{"compound": "InGaMgO4", "space_group": "R3m", "system": "+1.6% biaxial strain in the (0001) plane", "method": "PET-OMAD-S+D3(BJ) (machine-learned potential)", "total energy per atom referenced to zero strain [meV per atom]": 4.869, "mean in-plane stress σ_∥ (positive = tensile) [GPa]": 4.181}
{"compound": "monoclinic BaSeP2O8", "space_group": "C2/m, No. 12", "system": "-3% (001) biaxial strain", "method": "DFT-PBEsol", "total energy per atom referenced to zero strain [meV per atom]": 11.85, "mean in-plane stress σ_∥ (positive = tensile) [GPa]": -4.565}
{"compound": "monoclinic SnSbSe2", "space_group": "P2_1/m, No. 11", "system": "-1.5% biaxial strain parallel to (001), zero out-of-plane strain", "method": "SevenNet-l3i5 (machine-learned potential)", "total energy per atom referenced to zero strain [meV per atom]": 1.218, "mean in-plane stress σ_∥ (positive = tensile) [GPa]": -0.477}
{"compound": "monoclinic gold chloride AuCl3", "space_group": "P2_1/c, No. 14", "system": "[001]–[010] shear strain: +3%", "method": "PET-OMAD-S+D3(BJ) (machine-learned potential)", "total energy per atom referenced to zero strain [meV per atom]": 0.846, "σ_shear [GPa]": 0.392}
{"compound": "tetragonal barium titanium tin oxide Ba2TiSnO6", "space_group": "P4/mmm, No. 123", "system": "-0.75% axial strain in the [001] direction", "method": "DFT-PBEsol", "total energy per atom referenced to zero strain [meV per atom]": 0.662, "axial stress under uniaxial loading (tensile positive) [GPa]": -1.953}
{"compound": "monoclinic Pt2Co2GeSi3", "space_group": "Pm, No. 6", "system": "[001]–[010] shear strain: +1.8%", "method": "PET-OMAD-S (machine-learned potential)", "total energy per atom referenced to zero strain [meV per atom]": 1.454, "σ_shear [GPa]": 1.955}
{"compound": "hexagonal potassium scandium indium oxide K2ScInO4", "space_group": "P-6m2, No. 187", "system": "+2% (0001) biaxial strain", "method": "DFT-r2SCAN", "total energy per atom referenced to zero strain [meV per atom]": 8.680, "mean in-plane stress σ_∥ (positive = tensile) [GPa]": 4.983}
{"compound": "orthorhombic Sc2Se2Te", "space_group": "Immm, No. 71", "system": "+0.5% (001) biaxial strain", "method": "PET-OMat-S (machine-learned potential)", "total energy per atom referenced to zero strain [meV per atom]": 0.481, "mean in-plane stress σ_∥ (positive = tensile) [GPa]": 0.556}
{"compound": "tetragonal intermetallic Ti2Co3Al", "space_group": "P4/mmm, No. 123", "system": "-0.75% (001) biaxial strain", "method": "DFT-PBEsol", "total energy per atom referenced to zero strain [meV per atom]": 1.550, "mean in-plane stress σ_∥ (positive = tensile) [GPa]": -2.018}
{"compound": "rhombohedral Al4As3Sb", "space_group": "R3m, No. 160", "system": "+2% axial strain in the [0001] direction", "method": "GFN1-xTB (tight binding)", "total energy per atom referenced to zero strain [meV per atom]": 2.633, "axial stress under uniaxial loading (tensile positive) [GPa]": 1.856}
{"compound": "orthorhombic InGa2P2Sb", "space_group": "Imm2, No. 44", "system": "+1.5% (010) biaxial strain", "method": "DFT-r2SCAN", "total energy per atom referenced to zero strain [meV per atom]": 4.634, "mean in-plane stress σ_∥ (positive = tensile) [GPa]": 2.049}
{"compound": "tetragonal intermetallic Nb8Au", "space_group": "I4/mmm, No. 139", "system": "+2% (001) biaxial strain", "method": "GFN1-xTB (tight binding)", "total energy per atom referenced to zero strain [meV per atom]": 5.036, "mean in-plane stress σ_∥ (positive = tensile) [GPa]": 2.028}
{"compound": "cubic intermetallic Pd3In7", "space_group": "Im-3m, No. 229", "system": "+2.4% axial strain in the [001] direction", "method": "DFT-r2SCAN", "total energy per atom referenced to zero strain [meV per atom]": 4.287, "axial stress under uniaxial loading (tensile positive) [GPa]": 2.691}
{"compound": "triclinic C4H20Cl6Ir2O6", "space_group": "P-1, No. 2", "system": "+1.6% (001) biaxial strain", "method": "r2SCAN+D3(BJ)", "total energy per atom referenced to zero strain [meV per atom]": 0.381, "mean in-plane stress σ_∥ (positive = tensile) [GPa]": 0.349}
{"compound": "orthorhombic K2SI3Br3", "space_group": "Fmm2, No. 42", "system": "+2.4% (001) biaxial strain", "method": "DFT-PBEsol", "total energy per atom referenced to zero strain [meV per atom]": 1.655, "mean in-plane stress σ_∥ (positive = tensile) [GPa]": 0.302}
{"compound": "cubic lithium zinc titanium oxide Li2ZnTi3O8", "space_group": "P2_13, No. 198", "system": "-1.6% (001) biaxial strain", "method": "rigid-ion Morse (force field)", "total energy per atom referenced to zero strain [meV per atom]": 3.166, "mean in-plane stress σ_∥ (positive = tensile) [GPa]": -3.064}
{"compound": "trigonal In3NP2", "space_group": "P3m1, No. 156", "system": "+1.6% (0001) biaxial strain", "method": "DFT-PBEsol", "total energy per atom referenced to zero strain [meV per atom]": 4.365, "mean in-plane stress σ_∥ (positive = tensile) [GPa]": 2.090}
{"compound": "tetragonal cadmium tin zinc telluride CdSnZn2Te4", "space_group": "I-4, No. 82", "system": "-0.75% (001) biaxial strain", "method": "DFT-r2SCAN", "total energy per atom referenced to zero strain [meV per atom]": 0.463, "mean in-plane stress σ_∥ (positive = tensile) [GPa]": -0.264}
{"compound": "Os4FeGa5", "space_group": "P4/mmm", "system": "+1.6% biaxial strain in the (110) plane, other dimensions held", "method": "PET-OMat-S (machine-learned potential)", "total energy per atom referenced to zero strain [meV per atom]": 9.361, "mean in-plane stress σ_∥ (positive = tensile) [GPa]": 6.406}
{"compound": "trigonal Ga4Al4Se7S", "space_group": "P3m1, No. 156", "system": "+1.5% (0001) biaxial strain", "method": "r2SCAN+D3(BJ)", "total energy per atom referenced to zero strain [meV per atom]": 4.175, "mean in-plane stress σ_∥ (positive = tensile) [GPa]": 1.789}
{"compound": "cubic iron germanide Fe13Ge3", "space_group": "Pm-3m, No. 221", "system": "+1.5% axial strain in the [111] direction", "method": "DFT-HSE06", "remark": "doubtful", "total energy per atom referenced to zero strain [meV per atom]": 0.888, "axial stress under uniaxial loading (tensile positive) [GPa]": 1.174}
{"compound": "KNaSrCaI6", "space_group": "R3", "system": "-2% uniaxial strain along [11-20]", "method": "DFT-PBEsol", "total energy per atom referenced to zero strain [meV per atom]": 0.631, "axial stress under uniaxial loading (tensile positive) [GPa]": -0.221}
{"compound": "monoclinic In2Al4PSb5", "space_group": "Cm, No. 8", "system": "-2.4% (001) biaxial strain", "method": "DFT-PBEsol", "total energy per atom referenced to zero strain [meV per atom]": 12.36, "mean in-plane stress σ_∥ (positive = tensile) [GPa]": -2.878}
{"compound": "rhombohedral magnesium zinc vanadium oxide Mg3ZnV2O8", "space_group": "R-3m, No. 166", "system": "uniaxial [0001] strain of +2.4%, laterally clamped", "method": "MACE-MPA-0 (machine-learned potential)", "total energy per atom referenced to zero strain [meV per atom]": 4.883, "axial stress under uniaxial loading (tensile positive) [GPa]": 5.908}
{"compound": "orthorhombic strontium copper oxide Sr2Cu3O5", "space_group": "Immm, No. 71", "system": "-1.5% (001) biaxial strain", "method": "PET-MAD-S 1.6 (machine-learned potential)", "total energy per atom referenced to zero strain [meV per atom]": 3.963, "mean in-plane stress σ_∥ (positive = tensile) [GPa]": -3.531}
{"compound": "trigonal intermetallic RuIr", "space_group": "P-3m1, No. 164", "system": "-3% biaxial strain parallel to (0001), zero out-of-plane strain", "method": "MACE-MPA-0 (machine-learned potential)", "total energy per atom referenced to zero strain [meV per atom]": 87.30, "mean in-plane stress σ_∥ (positive = tensile) [GPa]": -35.74}
{"compound": "cubic vanadium gallium fluoride VGaF3", "space_group": "Pm-3m, No. 221", "system": "+1% (001) biaxial strain", "method": "SevenNet-0 (machine-learned potential)", "total energy per atom referenced to zero strain [meV per atom]": 1.014, "mean in-plane stress σ_∥ (positive = tensile) [GPa]": 1.100}
{"compound": "hexagonal hafnium indium phosphide Hf2InP", "space_group": "P6_3/mmc, No. 194", "system": "+0.75% (0001) biaxial strain", "method": "PET-OMAD-S (machine-learned potential)", "total energy per atom referenced to zero strain [meV per atom]": 1.060, "mean in-plane stress σ_∥ (positive = tensile) [GPa]": 1.093}
{"compound": "hexagonal iron silicide Fe5Si", "space_group": "P-62m, No. 189", "system": "+0.5% (0001) biaxial strain", "method": "DFT-PBEsol", "total energy per atom referenced to zero strain [meV per atom]": 0.856, "mean in-plane stress σ_∥ (positive = tensile) [GPa]": 2.853}
{"compound": "rhombohedral lithium calcium silver chloride LiCa2AgCl6", "space_group": "R3, No. 146", "system": "-1% (0001) biaxial strain", "method": "optPBE-vdW", "total energy per atom referenced to zero strain [meV per atom]": 0.806, "mean in-plane stress σ_∥ (positive = tensile) [GPa]": -0.411}
{"compound": "orthorhombic Mg3P2O8", "space_group": "Cmce, No. 64", "system": "-1% (001) biaxial strain", "method": "PET-MAD-S 1.6 (machine-learned potential)", "total energy per atom referenced to zero strain [meV per atom]": 1.551, "mean in-plane stress σ_∥ (positive = tensile) [GPa]": -2.593}
{"compound": "orthorhombic intermetallic Ti5Ru6", "space_group": "Immm, No. 71", "system": "+2% biaxial strain parallel to (100), zero out-of-plane strain", "method": "PET-OMAD-S (machine-learned potential)", "total energy per atom referenced to zero strain [meV per atom]": 14.77, "mean in-plane stress σ_∥ (positive = tensile) [GPa]": 7.793}